DFT results

According to PBEsol, a Cd dopant on an Al site in AlGaS2Se (No. 8) (substituted fraction x = 1/6) (remark: doubtful) has a total magnetic moment per cell of 0.445 μ_B and a maximum local spin moment of 0.234 μ_B.